{"formula": "Zr2IrPtGeSb", "sg": "Pmm2", "xc": "r²SCAN", "mass per unit volume [g/cm^3]": 10.35, "E_compound − E_competing phases [meV/atom]": 28, "E_coh [eV/atom]": 6.19}
{"formula": "Bi2MnFeO6", "sg": "P1", "xc": "HSE06", "calculated electronic band gap [eV]": 2.1}
{"formula": "YPdRuO5", "sg": "C2/c", "xc": "r²SCAN", "net magnetization [Bohr magnetons per atom]": 0.0}
{"formula": "CrSeI", "sg": "Pmmn", "xc": "HSE06", "calculated electronic band gap [eV]": 0.9}
{"formula": "Rb4NaGeO3(NH)(NH2)", "sg": "P-1", "xc": "G0W0 with the Bethe-Salpeter equation (from r2SCAN)", "calculated G0W0+BSE optical gap [eV]": 3.75, "lowest G₀W₀-BSE excitation energy at Q = 0 [eV]": 3.75, "calculated excitonic binding energy entering the optical bandgap [eV]": 0.76}
{"formula": "CaNdNi6", "sg": "R3m", "xc": "r²SCAN", "mass per unit volume [g/cm^3]": 7.71, "E_compound − E_competing phases [meV/atom]": 4, "density of states at the Fermi level [per eV per atom]": 0.65}
{"formula": "MgNbFe2P2", "sg": "P4/nmm", "case": "double counting: fixed, bands: r2scan, kelvin: 600", "xc": "r2SCAN+DMFT at 600 K with a fixed double counting, paramagnetic", "paramagnetic DMFT band gap [eV]": 0.0, "maximum persistent local moment μ_loc (one Cartesian component, paramagnetic DMFT) [μB]": 0.83, "largest DMFT instantaneous on-site magnetic moment (z component) [μB]": 1.89}
{"formula": "Li3WO4(OH)", "sg": "P6_3mc", "xc": "r²SCAN", "shear modulus [GPa]": 19, "Young's modulus (Y) [GPa]": 49}
{"formula": "SrCa2In2N4", "sg": "C2/m", "xc": "HSE06", "calculated electronic band gap [eV]": 1.2}
{"formula": "Sc4ZrN2", "sg": "R3m", "xc": "r²SCAN", "net magnetization [Bohr magnetons per atom]": 0.1}
{"formula": "CrZn3P4", "sg": "P21/c", "xc": "r2SCAN+rVV10", "mass per unit volume [g/cm^3]": 4.45, "E_compound − E_competing phases [meV/atom]": 73, "E_coh [eV/atom]": 3.15, "density of states at the Fermi level [per eV per atom]": 0.12}
{"formula": "SrSn2O5", "sg": "Cmmm", "xc": "r²SCAN", "ΔEf [eV/atom]": -2.1}
{"formula": "Ni8Be3AlSi4", "sg": "R3", "case": "(2-1-16) surface, no spin", "xc": "r²SCAN", "specific surface energy [J/m^2]": 2.1}
{"formula": "ZrCO4", "sg": "I4_1/amd", "xc": "r2SCAN+rVV10", "mass per unit volume [g/cm^3]": 4.96, "E_compound − E_competing phases [meV/atom]": 85, "E_coh [eV/atom]": 6.69}
{"formula": "TiTaF7", "sg": "C222_1", "xc": "r2SCAN+U+rVV10", "calculated electronic band gap [eV]": 0.6}
{"formula": "SrV2O5", "sg": "P2_12_12_1", "xc": "r2SCAN+U", "mass per unit volume [g/cm^3]": 4.33, "E_compound − E_competing phases [meV/atom]": 32}
{"formula": "Sc3GaO6", "sg": "Ia-3", "xc": "r2SCAN+U", "mean atomic volume [Å^3/atom]": 11}
{"formula": "Al3C", "sg": "P1", "xc": "r²SCAN", "ΔEf [eV/atom]": 0.0}
{"formula": "MnTiTe2", "sg": "R-3m", "xc": "r²SCAN", "mean atomic volume [Å^3/atom]": 25}
{"formula": "YCoMnO5", "sg": "P2_1/c", "xc": "r2SCAN+U", "ΔEf [eV/atom]": -2.3}
{"formula": "Na4Fe2RuOsO12", "sg": "P-1", "xc": "r2SCAN+U", "mean atomic volume [Å^3/atom]": 11}
{"formula": "NbO(SeO3)F", "sg": "P2_1/c", "xc": "r2SCAN+rVV10", "mean atomic volume [Å^3/atom]": 14}
{"formula": "Sr7Ru2O12", "sg": "R32", "case": "double counting: following, bands: pbesol, kelvin: 600", "xc": "PBEsol+DMFT at 600 K, paramagnetic", "paramagnetic bandgap Eg calculated with DMFT [eV]": 1.1, "maximum persistent local moment μ_loc (one Cartesian component, paramagnetic DMFT) [μB]": 2.37, "largest DMFT instantaneous on-site magnetic moment (z component) [μB]": 2.69}
{"formula": "FrAcPo2", "sg": "Fm-3m", "xc": "r2SCAN+rVV10", "calculated electronic band gap [eV]": 1.1}